[transition-state theory on optB88-vdW//r2SCAN+rVV10] amorphous SiO2 with 4.1 OH per nm², reaction MoCl5 → MoCl4* + Cl*, 1.45 nm² cell, gas at 10 Pa (remark: r2SCAN+rVV10 missed its lab check on sticking probabilities; one patch of a glass that a learned potential made; the slab has a lower form; with estimated vibrations): log10 of the rate constant of the reaction from the adsorbed state in s⁻¹ (250 °C) = -15.4